Computed values

(10-12)-oriented trigonal Hf₄VC₃P₂ surface (No. 164)
functional: DFT (r2SCAN)
work function: 4.1 eV

(101)-oriented orthorhombic ScPtGa surface (No. 62)
functional: DFT (r2SCAN)
work function: 3.8 eV

(102)-oriented tetragonal Ni₅Pd₂Cu surface (No. 123)
functional: DFT (PBEsol)
work function: 4.9 eV

RbK2I2 (P4/nmm), (113) surface
functional: r²SCAN+rVV10
work function: 1.9 eV